Compound	System	Functional	Remark	Result
bare Ru(0001) surface	Cl atom (bonded to 3 Ru of the surface; one of 3 alike) of reacted PCl3 (split into P (on Ru) and 3 × Cl (on Ru)), coverage 0.99 × 10¹⁴ cm⁻²	PBEsol ΔSCF on r2SCAN+rVV10 geometries	its lab check passed, but had no case like this; other products may be lower	Cl 2p3/2 core-electron binding energy (CEBE) from E$_{F}$ on a scale anchored to one measured line 198.92 eV
amorphous Al$_{2}$O$_{3}$ bearing 7.2 OH groups per square nanometer	Cl atom (bonded to Si; Cl-Si 2.06 Å; one of 2 alike) of intact adsorbed SiCl4, coverage 0.90 × 10¹⁴ cm⁻²	r2SCAN ΔSCF on r2SCAN+rVV10 geometries	its lab check passed, but had no case like this; one small patch, and a learned potential made the glass; the surface is metastable, as it has a lower form; a bond of the surface opens	Cl 2p3/2 core-electron binding energy (CEBE) from the adsorbate-free substrate's vacuum level on a scale anchored to one measured line 204.61 eV
Si(100)-(2×1) with every dimer capped by one NH$_{2}$ and one H, the NH$_{2}$ groups aligned on one side of the row	Cl atom (bonded to Si; one of 2 alike) of intact adsorbed SiHCl3, coverage 0.85 × 10¹⁴ cm⁻²	r2SCAN ΔSCF on r2SCAN+rVV10 geometries	its lab check passed, but had no case like this	Cl 2p3/2 core-electron binding energy (CEBE) from the adsorbate-free substrate's vacuum level on a scale anchored to one measured line 203.81 eV
bare Cu(111) surface	Cl atom (in Cl3Hf; bonded to Hf; one of 3 alike) of the adsorbed product of the step HfCl4 → HfCl3* + Cl*, coverage 1.14 × 10¹⁴ cm⁻²	PBEsol ΔSCF on r2SCAN+rVV10 geometries	its lab check passed, but had no case like this; the product may have lower forms	Cl 2p3/2 core-electron binding energy (CEBE) from E$_{F}$ on a scale anchored to one measured line 198.89 eV
bare monoclinic HfO2(-111)	Cl atom (bonded to Si, and to Hf of the surface; one of 2 alike) of intact adsorbed SiCl4, coverage 0.76 per nm²	HSE06 ΔSCF on r2SCAN+rVV10 geometries	its lab check passed, but had no case like this; at best metastable, as a reacted form is lower	Cl 2p3/2 core-electron binding energy (CEBE) from the adsorbate-free substrate's vacuum level on a scale anchored to one measured line 204.43 eV
bare W(110) surface	Cl atom (in Cl3W; bonded to W) of reacted WCl5 (split into Cl3W (on W) and 2 × Cl (on W)), coverage 0.88 × 10¹⁴ cm⁻²	PBEsol ΔSCF on r2SCAN+rVV10 geometries	its lab check passed, but had no case like this; other products may be lower	Cl 2p3/2 core-electron binding energy (CEBE) from E$_{F}$ on a scale anchored to one measured line 197.92 eV
bare Ir(111) surface	Cl atom (bonded to Si, and to Ir of the surface) of intact adsorbed SiMe3Cl, coverage 0.98 × 10¹⁴ cm⁻²	r2SCAN ΔSCF on r2SCAN+rVV10 geometries	its lab check passed, but had no case like this; at best metastable, as a reacted form is lower	Cl 2p3/2 core-electron binding energy (CEBE) from E$_{F}$ on a scale anchored to one measured line 199.26 eV
bare Rh(111)	Cl atom (bonded to Nb, and to 2 Rh of the surface; one of 2 alike) of intact adsorbed NbCl5, coverage 1.01 per nm²	RPBE ΔSCF on r2SCAN+rVV10 geometries	its lab check passed, but had no case like this; at best metastable, as a reacted form is lower	Cl 2p3/2 core-electron binding energy (CEBE) from E$_{F}$ on a scale anchored to one measured line 198.66 eV
α-cristobalite SiO$_{2}$(101) surface with 4.9 single silanol groups per nm²	Cl atom (in Cl2H3HfN2; bonded to Hf; one of 2 alike) of the adsorbed product of the step O-HfCl3* + N2H4 → O-HfCl2(NHNH2)* + HCl (earlier: HfCl4 binds at O-H and loses Cl as HCl), coverage 0.61 × 10¹⁴ cm⁻²	PBEsol ΔSCF on r2SCAN+rVV10 geometries	its lab check passed, but had no case like this; the product may have lower forms	Cl 2p3/2 core-electron binding energy (CEBE) from the adsorbate-free substrate's vacuum level on a scale anchored to one measured line 204.49 eV
Mo(110) surface with a 1/2 ML (2×1) oxygen overlayer in threefold sites	Cl atom (in CH3AlCl; bonded to Al, and to Mo of the surface) of reacted AlMe2Cl (split into CH3AlCl (on Mo and O) and CH3 (on Mo)), coverage 0.89 × 10¹⁴ cm⁻²	PBEsol ΔSCF on r2SCAN+rVV10 geometries	its lab check passed, but had no case like this; other products may be lower	Cl 2p3/2 core-electron binding energy (CEBE) from E$_{F}$ on a scale anchored to one measured line 199.31 eV
bare amorphous InGaZnO4	Cl atom (bonded to Zr, and to Ga of the surface) of intact adsorbed ZrCl4, coverage 0.86 per nm²	r2SCAN ΔSCF on r2SCAN+rVV10 geometries	its lab check passed, but had no case like this; one small patch, and a learned potential made the glass	Cl 2p3/2 core-electron binding energy (CEBE) from the adsorbate-free substrate's vacuum level on a scale anchored to one measured line 204.66 eV
adsorbate-free (111) surface of CoSi$_{2}$ with Si/Co/Si as its top three atomic layers	Cl atom (in Cl3Ti; bonded to Ti, and to Si of the surface; one of 2 alike) of reacted TiCl4 (split into Cl3Ti (on Co and Si) and Cl (on Co and Si)), coverage 0.91 × 10¹⁴ cm⁻²	r2SCAN ΔSCF on r2SCAN+rVV10 geometries	its lab check passed, but had no case like this; other products may be lower	Cl 2p3/2 core-electron binding energy (CEBE) from E$_{F}$ on a scale anchored to one measured line 198.71 eV
β-Si$_{3}$N$_{4}$(0001) termination carrying 6.0 NH$_{2}$ + 6.0 NH per nm²	Cl atom (bonded to Al; one of 3 alike) of intact adsorbed AlCl3, coverage 0.67 × 10¹⁴ cm⁻²	r2SCAN ΔSCF on r2SCAN+rVV10 geometries	its lab check passed, but had no case like this	Cl 2p3/2 core-electron binding energy (CEBE) from the adsorbate-free substrate's vacuum level on a scale anchored to one measured line 203.20 eV
AlN(0001), with NH2 on three in four of the top Al atoms and NH3 on the rest	Cl atom (bonded to Zr; accepting an H bond from N; one of 4 alike) of intact adsorbed ZrCl4, coverage 1.00 per nm²	PBEsol ΔSCF on r2SCAN+rVV10 geometries	its lab check passed, but had no case like this; the slab has an unscreened polarization field; the slab's own field lowers the top's lines by roughly 0.55 eV against the substrate's	Cl 2p3/2 core-electron binding energy (CEBE) from the adsorbate-free substrate's vacuum level on a scale anchored to one measured line 201.62 eV
bare, unpassivated (110) RuAl	Cl atom (in Cl2Si; bonded to Si) of reacted SiCl4 (split into Cl2Si (on Ru) and 2 × Cl (on Al and Ru)), coverage 1.00 × 10¹⁴ cm⁻²	RPBE ΔSCF on r2SCAN+rVV10 geometries	its lab check passed, but had no case like this; other products may be lower	Cl 2p3/2 core-electron binding energy (CEBE) from E$_{F}$ on a scale anchored to one measured line 199.24 eV
OH-terminated GaN(0001) with H$_{2}$O replacing OH on one in four of the top Ga atoms	Cl atom (in Cl3Hf; bonded to Hf; accepting an H bond from O; one of 3 alike) of the adsorbed product of the step O-H* + HfCl4 → O-HfCl3* + HCl, coverage 0.95 × 10¹⁴ cm⁻²	PBEsol ΔSCF on r2SCAN+rVV10 geometries	its lab check passed, but had no case like this; the slab has an unscreened polarization field; the surface is metastable, as it has a lower form; the slab's own field lowers the top's lines by roughly 0.2 eV against the substrate's; the product may have lower forms	Cl 2p3/2 core-electron binding energy (CEBE) from the adsorbate-free substrate's vacuum level on a scale anchored to one measured line 203.40 eV
bare NiSi(010), in the setting Pnma, whose b is the shortest axis	Cl atom (bonded to Mo, and to Ni of the surface) of intact adsorbed MoCl5, coverage 0.89 per nm²	RPBE ΔSCF on r2SCAN+rVV10 geometries	its lab check passed, but had no case like this; the thin slab distorts; the surface is metastable, as it has a lower form; partly dissociated, with a bond stretched by over 18%; at best metastable, as a reacted form is lower	Cl 2p3/2 core-electron binding energy (CEBE) from E$_{F}$ on a scale anchored to one measured line 198.42 eV
hydroxylated hexagonal La2O3(0001), with 10.0 OH per nm²	Cl atom (in Cl3Hf; bonded to Hf, and to La of the surface; accepting 2 H bonds from O; one of 2 alike) of the adsorbed product of the step O-H* + HfCl4 → O-HfCl3* + HCl, coverage 0.83 per nm²	PBEsol ΔSCF on r2SCAN+rVV10 geometries	its lab check passed, but had no case like this; one of several forms of this termination; the surface is metastable, as it has a lower form; the product may have lower forms; a little less sure, as it converged slowly	Cl 2p3/2 core-electron binding energy (CEBE) from the adsorbate-free substrate's vacuum level on a scale anchored to one measured line 202.33 eV
bare Al(111) surface	Cl atom (bonded to Hf, and to Al of the surface; one of 2 alike) of intact adsorbed HfCl4, coverage 0.91 × 10¹⁴ cm⁻²	RPBE ΔSCF on r2SCAN+rVV10 geometries	its lab check passed, but had no case like this	Cl 2p3/2 core-electron binding energy (CEBE) from E$_{F}$ on a scale anchored to one measured line 199.02 eV
bare anatase TiO2(101)	Cl atom (bonded to Ti of the surface) of reacted MoOCl4 (split into Cl3MoO (on O and Ti) and Cl (on Ti)), coverage 0.86 per nm²	r2SCAN ΔSCF on r2SCAN+rVV10 geometries	its lab check passed, but had no case like this; other products may be lower	Cl 2p3/2 core-electron binding energy (CEBE) from the adsorbate-free substrate's vacuum level on a scale anchored to one measured line 203.16 eV
(111) face of TiN with a full O adlayer, one-third H-capped, occupying the positions of the missing next N layer	Cl atom (bonded to Ti; one of 4 alike) of intact adsorbed TiCl4, coverage 1.08 × 10¹⁴ cm⁻²	r2SCAN ΔSCF on r2SCAN+rVV10 geometries	its lab check passed, but had no case like this; an idealized termination	Cl 2p3/2 core-electron binding energy (CEBE) from E$_{F}$ on a scale anchored to one measured line 197.91 eV
4H-SiC(0001) with each outermost Si capped by one OH	Cl atom (bonded to Al; accepting an H bond from O; one of 3 alike) of intact adsorbed AlCl3, coverage 1.02 × 10¹⁴ cm⁻²	HSE06 ΔSCF on r2SCAN+rVV10 geometries	its lab check passed, but had no case like this; an idealized termination	Cl 2p3/2 core-electron binding energy (CEBE) from the adsorbate-free substrate's vacuum level on a scale anchored to one measured line 202.78 eV